IrGe$_4$ (space group Ccce, #68) by DFT-r2SCAN -> mean net atomic charge of Ir from Bader analysis -1.02 e, mean net atomic charge of Ge from Bader analysis 0.25 e
In$_8$Ga$_2$Sn (space group C2/m, #12) by DFT-r2SCAN -> spectral width of the indefinite-permittivity range 0.00 eV, mean ε2 over 800–2500 nm (interband only, no Drude term) 93
Sc$_4$Rh$_{12}$P (space group Im-3m, #229) by DFT-r2SCAN -> unscreened plasma energy of the conduction electrons 4.16 eV, lowest plasmon energy 10.07 eV, plasmonic quality factor −ε$_1$/ε$_2$ at 633 nm 0.23, total solar absorptance of an opaque surface 36 %, daylight transmittance of a 10 nm film 24 %, mean ε2 over 800–2500 nm (interband only, no Drude term) 52
TiPt$_4$In (space group Cmcm, #63) by DFT-r2SCAN -> mean ε2 over 800–2500 nm (interband only, no Drude term) 35
La$_2$ZnSn (space group P4/mmm, #123) by DFT-r2SCAN -> unscreened plasma energy of the conduction electrons 2.98 eV, smallest principal Drude plasma energy ħω_p 2.89 eV, lowest plasmon energy 12.11 eV, plasmonic quality factor −ε$_1$/ε$_2$ at 633 nm 0.18, total solar absorptance of an opaque surface 42 %, daylight transmittance of a 10 nm film 26 %
Ba2CrO5 (space group I4mm) by DFT-r2SCAN -> effective mass of electrons in the (001) plane 3.7 m₀, electron effective mass along [001] 2.1 m₀
VRuAg$_2$ (space group P4/nmm, #129) by DFT-r2SCAN -> small-sphere absorption in water over the 400–700 nm range 13 μm²/μm³, small-sphere absorption in water over the 700–1350 nm range 3.6 μm²/μm³
In2CrPuO8 (space group Cmmm) by DFT-r2SCAN -> μ$_{0M}$ 0.32 T